{"compound": "trigonal ordered Hf0.2Ti0.8Se2", "space_group": "P-3m1", "method": "PBE+D3(BJ)", "lattice constant a [Å]": 3.534, "lattice constant c [Å]": 29.41, "density [g/cm³]": 6.054, "mean distance to the nearest neighbour [Å]": 2.568, "shortest distance from Hf to its first shell of neighbours [Å]": 2.633, "longest distance from Hf to its first shell of neighbours [Å]": 2.633}
{"compound": "WMoSe3Te", "space_group": "P3m1", "system": "-3% uniaxial strain along [1-100]", "method": "HSE06@PBE", "calculated band gap [eV]": 0.99}